Simulation summary

| compound | space group | theory | result |
|---|---|---|---|
| Hg2Zn2S3Te | P3m1 | MACE-MPA-0 (machine-learned potential) | volume 25.5 Å³ per atom |
| Al2Ga3BAs6 | C2 | PET-MAD-S 1.6 (machine-learned potential) | shear modulus (Hill average) 49.25 GPa; Young's modulus (Hill average) 120.9 GPa; Poisson's ratio (Hill average) 0.227; Vickers hardness (empirical estimate) 7.437 GPa |